Crystal; Symmetry; System; Method; Remark; Result
tetragonal lithium scandium cobalt hydride (LiScCoH5); P4/nmm; +3% biaxial strain in the (001) plane, other dimensions held; PBE; without LO-TO splitting; highest-frequency Γ mode without LO–TO splitting 1783 1/cm
monoclinic PtCuAl5 intermetallic; Cm; -; PBEsol; -; density of states N(E) averaged over approximately E_F ± 0.2 eV 0.340 states/eV per atom
monoclinic CdPTe3; C2/m; -; PET-OMAD-S+D3(BJ) (machine-learned potential); -; lowest ω_opt(Γ) (< 0 if imaginary) -33.74 1/cm
trigonal hafnium tungsten molybdenum nitride (Hf2WMo3N6); P3m1; at 4 GPa; PET-MAD-S 1.6 (machine-learned potential); -; cell volume per atom 10 Å^3/atom